First-principles data

[HSE06 on r2SCAN geometries] zinc sulfide (F-43m), substitutional Mg on the Zn site at a perfect screw dislocation, Burgers vector 1/2⟨110⟩, line along ⟨110⟩, core structure: shuffle set, in the middle of a six-membered ring, one defect per 15.2 Å of line (remark: the same calculation in r2SCAN missed its lab check in Si): binding energy to the dislocation (positive if they attract, Fermi level 0.13 eV above the valence band) = 0.31 eV, binding energy to the dislocation (positive if they attract, Fermi level 3.19 eV above the valence band) = 0.31 eV
[r2SCAN molecular dynamics] surface of amorphous HfO2, initially bare, where 10.0 O per nm² are each replaced by 2 F, recoil ejection of HfF from the surface, outward normal kick, whole HfF moiety with shared ligands, anchored by 5 Hf-O, 2 Hf-F and 1 F-Hf bonds, Hf 3.97 Å below the highest atom, 1.19 nm² cell, 0 K (remark: not checked against measurements; may be off, as the trajectory didn't conserve energy well; it probably has to squeeze past another atom; a learned potential made the glass; the threshold for a recoil of one of its atoms alone could be quite different): threshold recoil energy (at which the Hf leaves as HfF2O) = 21.0 eV
[r2SCAN meta-GGA] regular C-C bond with added H and OH near the interface of SiO2 on the polar faces of 4H-SiC (model 4), 1.1 Å deep in 4H-SiC, interface 1, Si-face (0001) 4H-SiC/SiO2 (remark: one site in one model; a lower structure may be missing; not checked against measurements): binding energy (positive if bound) relative to a free H atom and a free OH radical (charge 0 before and after) = 3.13 eV, binding energy (positive if bound) relative to a free H atom and a free OH radical (Fermi level at mid-gap of 4H-SiC) = 3.13 eV
[LAK on r2SCAN geometries] amorphous In-Ga-Zn-O (In:Ga:Zn = 1:4:1), In atom (neighbours O at 2.05, 2.06, 2.06, 2.27 and 2.57 Å; H at 2.20 Å; nearest metal Ga at 3.18 Å; 2.2 Å from the defect) at an O vacancy holding one H (charge 0; as H on metal; the missing O was bonded to 1 In and 2 Ga; nearest metals Ga at 1.7 Å, Ga at 1.9 Å, In at 2.4 Å, Ga at 3.4 Å and Zn at 3.5 Å) (remark: not checked against measurements; a learned potential made the glass; it may ionize in a larger cell; the isotropic part lacks core polarization; this form is never the stable one in HSE06): isotropic ¹¹⁵In hyperfine coupling = 240 MHz, principal ¹¹⁵In hyperfine value (smallest in size) = 228 MHz, principal ¹¹⁵In hyperfine value (middle in size) = 228 MHz, principal ¹¹⁵In hyperfine value (largest in size) = 264 MHz
[r2SCAN meta-GGA] amorphous In-Ga-Zn-O (In:Ga:Zn = 3:1:1), O atom (bonded to 4 In; 2.93 Å from the defect) at an O vacancy holding one H (charge +1; as H on metal; the missing O was bonded to 2 In, 1 Ga and 1 Zn; nearest metals Ga at 1.8 Å, Zn at 2.3 Å, In at 2.6 Å, In at 2.9 Å and In at 3.1 Å) (remark: such values missed their lab check; a learned potential made the glass): quadrupole coupling C_Q of ¹⁷O = 1.89 MHz, field-gradient asymmetry η = 0.27
[r2SCAN meta-GGA] amorphous In-Ga-Zn-O (In:Ga:Zn = 2:3:1), O atom (bonded to 1 In and 2 Ga; 3.89 Å from the defect) at an O vacancy (charge +2; the missing O was bonded to 1 In and 2 Ga; nearest metals Ga at 2.3 Å, Ga at 2.4 Å, In at 2.6 Å, Zn at 2.8 Å and Ga at 3.1 Å) (remark: such values missed their lab check; a learned potential made the glass; includes a lasting rearrangement of the glass): quadrupole coupling C_Q of ¹⁷O = 4.53 MHz, field-gradient asymmetry η = 0.13
[r2SCAN ΔSCF on r2SCAN+rVV10 geometries] hydroxylated α-Al2O3(0001) surface with 5.1 terminal and 5.1 bridging OH groups per nm², N atom (bonded to 2 H and C, and to Al of the surface; donating an H bond to O) of intact adsorbed aniline, areal coverage of 0.73 per square nanometer (remark: not checked against measurements; at best metastable, as a reacted form is lower; a bond of the surface opens): core-level N 1s binding-energy shift (relative to N bonded to 2 H and C in gaseous aniline) = 1.29 eV, initial-state part of the N 1s shift (relative to N bonded to 2 H and C in gaseous aniline) = 2.34 eV, final-state (screening) part of the N 1s shift (relative to N bonded to 2 H and C in gaseous aniline) = -1.05 eV
[ωB97M-V//r2SCAN+rVV10] crystalline ScF3 (Pm-3m), etch reaction ScF3(s) + 2 H2O(g) → ScF(OH)2(g) + 2 HF(g) (remark: only r2SCAN+rVV10 has a lab check's verdict): overall reaction energy per atom removed = 4.93 eV
[RPBE//rev-vdW-DF2] the reaction HCHO* → HCO* + H* on Ir(111) precovered with 7.8 Cl per nm², 1.03 nm² cell (remark: the layer rearranges into a higher form than its reference, and a lower one may exist; the search may have missed a lower arrangement of the layer): reverse activation barrier from the separately adsorbed products = 0.74 eV
[HSE06 on r2SCAN geometries] amorphous In-Ga-Zn-O (In:Ga:Zn = 5:1:3), O atom (bonded to 1 In, 1 Ga and 1 Zn; 3.99 Å from the defect) at interstitial H (charge +1; as a hydroxyl; nearest metals Zn at 2.3 Å, Zn at 2.4 Å, Zn at 2.6 Å, In at 2.8 Å and Zn at 3.0 Å) (remark: such values missed their lab check; a learned potential made the glass): quadrupole coupling C_Q of ¹⁷O = 5.97 MHz
[ωB97M-V//ωB97X-D3(BJ)] protolytic elimination of HBr from TaHBr4 + H2 to form TaH2Br3 in the gas phase (remark: this method missed its lab check on transition metals' reaction enthalpies): reaction enthalpy at 298 K = 125.0 kJ/mol, Gibbs energy of reaction at 100 °C and 1 bar = 113.2 kJ/mol, Gibbs energy of reaction at 200 °C and 1 bar = 110.0 kJ/mol, Gibbs energy of reaction at 300 °C and 1 bar = 107.0 kJ/mol, Gibbs energy of reaction at 400 °C and 1 bar = 104.0 kJ/mol
[ωB97M-V/SMD//B3LYP-D4] HF/H3PO4-induced Si–O scission in Si(OSiH3)3-OSiH3 (a cluster mimicking SiO2) in aqueous medium, associative route in 1 M pre-associated etchant with 3 extra explicit solvent waters (remark: this method missed its lab check): electronic energy of the product complex relative to the separated reactants = -53.2 kJ/mol
[RPBE] tungstenite (tungsten disulfide) (P6_3/mmc), nearest-neighbor v_W–N_S pair, 2H polytype, at the measured lattice, charge 0, Cs symmetry, local vibrational mode: the 2nd highest of 2: harmonic wavenumber = 481 cm-1
[HSE06 hybrid DFT] β-Ga2O3 (C2/m), Be on Ga's site next to C on O's site, in its lowest form at each charge (remark: the pair may not be bound; not checked against measurements): change in formation energy at a hydrostatic volume change of -1.5% (charge -1, Fermi level at the valence band top) = -18 meV, change in formation energy at a hydrostatic volume change of +1.5% (charge -1, Fermi level at the valence band top) = 13 meV, change in formation energy at -2% biaxial strain in the (001) plane (charge -1, Fermi level at the valence band top) = 322 meV, change in formation energy at +2% biaxial strain in the (001) plane (charge -1, Fermi level at the valence band top) = -405 meV, change in formation energy at -1% strain under uniaxial stress along [100] (charge -1, Fermi level at the valence band top) = 82 meV, change in formation energy at +1% strain under uniaxial stress along [100] (charge -1, Fermi level at the valence band top) = -79 meV
[PBEsol ΔSCF on r2SCAN+rVV10 geometries] pristine Ru(0001), N atom (bonded to 2 C and Hf, and to Ru of the surface; one of 3 alike) of intact adsorbed Hf(NEt2)4, areal coverage of 0.63 per square nanometer (remark: its lab check passed, but had no case like this): core-level N 1s binding energy (from the Fermi level, calibrated to one measured line) = 398.67 eV
[r2SCAN ΔSCF] 4H-silicon carbide (P6_3mc), nearest-neighbor Mg_Si–B_C pair, 4H polytype, charge -1, on the C site with 4 Si at 1.89 Å and the Si site with 4 C at 1.89 to 1.90 Å, atom: B with 3 Si at 1.91 to 1.92 Å and 1 Mg at 2.31 Å, part of the defect (remark: such values missed their lab check, which had only other elements; less sure, as charge may have moved towards the hole): core-level B 1s binding-energy shift (relative to B on Si's site at charge -1) = -2.22 eV, final-state (screening) part of the B 1s shift (relative to B on Si's site at charge -1) = -0.80 eV
[ωB97M-V/SMD//B3LYP-D4 with no outer waters] monocation [Mn(SO4)(H2O)5]⁺ in water solution, octahedral, quintet, ligand bound by 1 sulfuryl O; ligand, in any protonation state: sulfate: HOMO energy = -10.519 eV, LUMO energy (may be a diffuse state) = -2.171 eV, continuum solvation energy = -541.5 kJ/mol, dipole moment (about the center of mass) = 29.22 D
[PBEsol on r2SCAN geometries] Al3Ni2 (P-3m1), vacancy-mediated migration of sodium, substituting for Ni, as a complex with a vacant Ni site (remark: not checked against measurements; an upper bound; activation energies built on it missed their lab check): migration barrier (within the (001) plane) = 2.46 eV, upper bound on the migration barrier (in all three dimensions) = 3.28 eV, top of the highest hop in which the guest moves (above the lowest guest-vacancy pair) = 1.72 eV
[HSE06 on r2SCAN geometries] amorphous Ga-Zn oxide (Ga:Zn = 1:2), Ga atom (bonded to 4 O at 1.84 to 1.95 Å), defect-free, quenched sample 5 (remark: such values missed their lab check; a learned potential made the glass): quadrupole coupling C_Q of ⁷¹Ga = 22.7 MHz
[ωB97M-V//ωB97X-D3(BJ)] gas-phase dissociative ionization e⁻ + InCl2(iPr-amd) → InCl(iPr-amd) + Cl⁺ + 2 e⁻, iPr-amd: N,N'-diisopropylacetamidinato (remark: not checked against measurements): thermochemical threshold energy at 0 K = 17.10 eV
[r2SCAN+rVV10//rev-vdW-DF2] Co(EtCp)2 adsorbed on Si-terminated CoSi2(111) precovered with 16.1 Si per nm², slab area 1.49 × 10⁻¹⁴ cm² per cell (remark: the same calculation in rev-vdW-DF2 missed its lab check on clean surfaces; includes a transfer of charge that depends on the cell, and is probably overstated; it binds differently on the clean surface): change in adsorption energy from the clean surface (positive if weaker) = 0.20 eV
[HISS + one-dimensional multiphonon theory with HSE06 coupling] cadmium telluride, v_Te defect, overall spin moment 1 μB when the defect charge is +1, 0 μB when it is 0 (remark: one charge is never the lowest (negative U); one vibration describes it poorly; near or past the s-wave limit, so it only shows fast capture; such values missed their lab check badly, and real capture can be far faster): direct multiphonon capture cross-section at 300 K (electron capture at charge +1) = 2.8e-13 cm²
[HISS] wurtzite AlN (P63mc), W on Al's site, net spin 0 μB at charge +3 and 1 μB at charge +2 (remark: this method missed its lab check): transition level above valence band (+3/+2) = 1.94 eV, transition level below conduction band (+3/+2) = 4.68 eV
[r2SCAN+rVV10] amorphous SiBCN with 8 at.% H (Si28B24N54C8H10 model), reaction Si-C + CH3OH → Si-OCH3 + H-C of one molecule with one Si-C bond, product of attack on Si bonded to 3 N and 1 C, at one 1.93 Å bond chosen for a low-energy TS, the leaving C linked to 2 B and 2 Si with angles of 95°, 112° and 129° to that bond (remark: the glass is a bond-switching model; other bonds change too): distance from the attacked Si to the leaving C = 3.14 Å, distance from the attacked Si to the molecule's O = 1.64 Å, distance from the molecule's O to the transferred H = 1.68 Å, distance from the leaving C to the transferred H = 1.09 Å
[ωB97M-V/SMD//B3LYP-D4] aqueous oxidation of the Si-As bond of SiH2(OH)-AsH2 (a cluster model of arsenic-doped silicon) by peracetic acid with HF, 1 mol dm⁻³ preassociated etchant, 3 further water molecules treated explicitly, oxidation in more than one elementary step (remark: this method missed its lab check): Gibbs energy of the reactant complex relative to the separated reactants (25 °C) = 17.0 kJ/mol, Gibbs energy of the first transition state relative to the separated reactants (Si-O forms and H transfer, 25 °C) = 69.1 kJ/mol, Gibbs energy of the intermediate relative to the separated reactants (adduct, 25 °C) = 66.7 kJ/mol, Gibbs energy of the second transition state relative to the separated reactants (As-O forms, Si-As breaks, O-O breaks and 2 H transfers, 25 °C) = 87.8 kJ/mol, Gibbs energy of the product complex relative to the separated reactants (25 °C) = -385.8 kJ/mol
[r2SCAN meta-GGA] ruthenium monosilicide (Pm-3m), shear plane (110), shear direction [1-10], remaining stresses zero: lowest phonon frequency (over a small supercell's wavevectors without the translations, negative if imaginary, at 7% shear strain) = 3.21 THz, lowest phonon frequency (over a small supercell's wavevectors without the translations, negative if imaginary, at 10.5% shear strain) = 2.04 THz
[rev-vdW-DF2] pristine Co(0001), ordered monolayer of the carboxylic acid C8H8O2 (R-COOH → RCOO* + ½ H2, R = benzyl), areal density 3.17 nm⁻², 1-molecule supercell: mean number of bonds to the surface = 2 per molecule, mean bond length from the molecule's O to the surface's Co = 1.96 Å
[optB86b-vdW on r2SCAN geometries] MoP (P-6m2), Pt migration by the vacancy mechanism, on Mo's site, paired with a vacancy of Mo, rich limits set by the pure elements or spontaneous vacancies, ignoring other compounds (remark: the same calculation in r2SCAN missed its lab check; a structure wasn't relaxed in its final electronic state; a saddle isn't fully relaxed; an upper bound; diffusion in real samples may be far faster): activation energy of diffusion with equilibrium vacancies (Mo-rich) = 5.75 eV, activation energy of diffusion with equilibrium vacancies (P-rich) = 4.38 eV
[B3LYP-D4/C-PCM] second transition state in the aqueous cleavage of the B-O bond of B(OH)2-OSi(OH)3 (a cluster model of borosilicate glass) by water, 2 further explicit waters, in pure water, associative path; at this point: 3 H transfers: B-O distance (bond to the leaving group) = 1.593 Å, magnitude of the imaginary frequency = 615 cm-1
[HSE06 hybrid DFT] HZO (Pc), nearest-neighbor Y_Zr–Sc_Hf pair, atomically ordered alloy, global-minimum geometry for each charge state q (remark: the pair may not be bound; not checked against measurements): lowest principal value of the elastic dipole (positive if it expands the crystal) (charge -2, Fermi level at the valence band top) = 5.1 eV, middle principal value of the elastic dipole (positive if it expands the crystal) (charge -2, Fermi level at the valence band top) = 12.3 eV, highest principal value of the elastic dipole (positive if it expands the crystal) (charge -2, Fermi level at the valence band top) = 15.7 eV
[PBEsol ΔSCF on r2SCAN+rVV10 geometries] (2×1)-reconstructed bare diamond(100) surface with unbuckled dimers, surface C atom (bonded to 3 C, and to N of the adsorbate; 0.1 Å above the adsorbate-free surface's top heavy atom) beside reacted Hf(NMe2)4 (split into C8H23HfN4 (on C) and H (on C)), areal coverage of 0.99 per square nanometer (remark: its lab check passed, but had no case like this; other products may be lower): core-level C 1s binding energy (from the vacuum level of the adsorbate-free surface, calibrated to one measured line) = 291.21 eV, core-level C 1s binding-energy shift (relative to the substrate's own line) = 0.15 eV
[r2SCAN meta-GGA] InAs (F-43m) at a substitutional Cl doping level of 5.6×10²⁰ cm⁻³ (As-site dopant fraction x = 3.12%), periodic array of neutral dopants, at the undoped r2SCAN+rVV10 lattice, site symmetry mm2 (remark: not checked against measurements; the host is distorted throughout the cell): mean nearest-neighbor distance of Cl = 2.894 Å, shortest nearest-neighbor distance of Cl = 2.606 Å, longest nearest-neighbor distance of Cl = 3.183 Å, displacement of Cl from the lattice site = 1.14 Å, mean nearest-neighbor distance of the replaced atom in the undoped host = 2.634 Å, mean linear lattice strain if the cell were freed = -0.022 %